Calculated properties

According to PET-OMat-S (machine-learned potential), an isolated sheet of BiSb7S6Se6 (remark: doubtful: it includes the strain energy of another functional's geometry) has an energy of mixing from Bi4S3Se3 and Sb4S3Se3 as such sheets of -0.925 meV/atom. According to HSE06, an isolated sheet of Bi5Sb3S6Se6 (remark: doubtful: it includes the strain energy of another functional's geometry) has an energy of mixing from Bi4S3Se3 and Sb4S3Se3 as such sheets of 3.798 meV/atom.